Computed values

crystal & symmetry & functional & average distance from Sr to its 8 nearest neighbors [Å] & average distance from Ba to its 8 nearest neighbors [Å] \\
\hline
monoclinic Ba$_{2}$SrCdFe$_{2}$O$_{6}$ & C2/m, #12 & PBE & 2.721 & 2.802 \\